Calculated properties

Formula & Symmetry & System & Method & Remark & Result & experiment \\
\hline
β-VO(PO4) & Pnma & - & DFT-HSE06 & - & magnetic moment 0.0 Bohr magnetons per atom & - \\
LiZnSiB$_6$ & Cmce, orthorhombic & - & DD-r²SCANH with spin-orbit coupling & - & computed energy gap 1.2 eV & - \\
Er$_2$Cu$_2$In & P4/mbm, tetragonal & - & DFT-r2SCAN & 4f moments left out & magnetic moment 0.0 Bohr magnetons per atom & - \\
L12 Mg$_3$Sn & - & - & DFT-r2SCAN & - & heat of formation -0.1 eV/atom & - \\
HfBi$_6$Te$_2$ & P$\bar{3}$m1, trigonal & - & r²SCAN+rVV10 & - & K$_0$ 28 GPa & - \\
AlB2-type TiB$_2$ & P6/mmm, hexagonal & spin-orbit: if heavy & phonons alone in r²SCAN, at 300 K & - & phonon-limited electrical resistivity at 300 K 6.69 μΩ cm; electron mean free path λ at 300 K (r2SCAN, with any SOC correction) 37.8 nm & resistivity 7 μΩ cm \\
LiCuSb & P4/nmm, tetragonal & - & DFT-r2SCAN & - & density ρ 5.90 g/cc; decomposition energy (negative if stable) 9 meV atom⁻¹; density of states at the Fermi energy 0.32 per eV per atom & - \\
SrAlGeBO$_6$ & P2$_1$/c, monoclinic & - & DFT-HSE06 & - & computed energy gap 6.0 eV & - \\
ScGaO$_3$ & P6$_3$cm, hexagonal & - & DFT-HSE06 & - & heat of formation -2.8 eV/atom & - \\
Bi2Se2S & P-3m1 & - & Meep, on r²SCAN with the gap of HSE06 & - & wire-grid polarizer extinction ratio at 365 nm 49.1 dB; transmittance of the wire-grid polariser at a wavelength of 365 nm 57 % & - \\
Tl$_3$InSb$_2$Te$_2$Se$_4$ & P$\bar{3}$m1, trigonal & - & r²SCANh & - & magnetic moment 0.0 Bohr magnetons per atom & - \\
Ba$_7$Cl$_2$F$_{12}$ & P$\bar{6}$, hexagonal & - & DFT-r2SCAN & - & percentage of the positive CTE contribution offset by negative-Grüneisen modes at 300 K (r2SCAN) 0.00 %; absolute deviation of the average CLTE at 300 K from 17 × 10⁻⁶/K, calculated with r²SCAN 5.3 ppm/°C & - \\
Ti$_2$InN & P6$_3$/mmc, hexagonal & - & DFT-r2SCAN & - & average interband ε$_2$ from 800 to 2500 nm 29.1; mean absorption cross section per unit volume of a small sphere in water at wavelengths from 700 to 1350 nm 4.8 μm² per μm³; mean absorption cross section per unit volume of a small sphere in water at wavelengths from 400 to 700 nm 14.9 μm² per μm³ & - \\
MgAlB$_6$ & Cmce, orthorhombic & - & DFT-r2SCAN & - & K$_0$ 147 GPa & - \\
B5PS & P63mc & - & DFT-r2SCAN & - & density ρ 2.62 g/cc; decomposition energy (negative if stable) 85 meV atom⁻¹; energy of cohesion 5.63 eV/atom & - \\
CsGaGe28P4 & F-43m & temperature: 300, bands: hse06, carriers: electrons, doping: 19 & phonons at Γ and the response to a field (r²SCAN+rVV10) & - & DC dielectric constant specified in the AMSET settings 13.2; effective polar optical phonon energy 8 meV & - \\